## α-cristobalite SiO2(101) surface with 4.9 single silanol groups per nm², band of the Si-O stretch of OH bonded to Si (mixed with the bend of OH bonded to Si; motion of the slab's own bonds; the higher in wavenumber of 2 such; one mode per cell) at the reacting site after the step O-HfCl2(OH)* + H2O → O-HfCl(OH)2* + HCl (earlier: HfCl4 binds at O-H and loses Cl as HCl, then H2O replaces the grafted group's Cl with OH, releasing HCl), 1.6 nm² supercell
PBEsol results
remark: the product may have lower forms
mean length of the stretching bonds: 1.620 Å